{"compound": "K3NaNb4O12", "space_group": "Im-3m", "method": "HSE", "remark": "doubtful: the cell and its end members may not have kept one structure", "alloy formation enthalpy from the Pm-3m parent compounds KNbO3 and NaNbO3 [meV/atom]": 1.185}